DFT results

PBE gives Pb2Sn2Se3Te [Pmmm] a ΔEf of -0.45 eV atom⁻¹.
PBE gives In3PAsSb [P3m1] a ΔEf of -0.17 eV atom⁻¹.
vdW-DF2 gives In4PAs2Sb [Amm2] a ΔEf of -0.18 eV atom⁻¹.
PET-OMAD-S (machine-learned potential) gives W4N3 [I4/mmm] a ΔEf of -0.12 eV atom⁻¹.